compound & space group & case & theory & remark & result \\
\hline
Pd_6 cluster on the clean GaAs(110) surface & - & lowest-energy structure found, unreacted with the surface & DFT-PBEsol & the same calculation in r2SCAN+rVV10 missed its lab check; an atom lies within the surface; a larger cell may hold a lower, longer shape; rests on an intact structure that is metastable against reacting with the surface; a cluster fell apart in this method; the flat form isn't level & binding energy per atom relative to isolated adatoms (positive = bound) -0.02 eV; binding energy of one atom to the rest of the adsorbed cluster, relative to an isolated adatom (positive if bound) 0.39 eV; formation energy per atom relative to the bulk metal 0.30 eV; average binding energy per atom of the supported cluster, free-atom reference (positive = bound) 4.14 eV; energy required to break up into separate 3- and 3-atom clusters on the surface 0.29 eV \\
PdSi & No. 62 & suspended 0.57 nm diameter [010]-oriented nanowire, modeled as a periodic Pd$_{3}$Si$_{3}$ cell of 6 atoms & DFT-r2SCAN & this method missed its lab check on elements' work functions; counted from a Fermi level inside its gap & electron work function 4.73 eV \\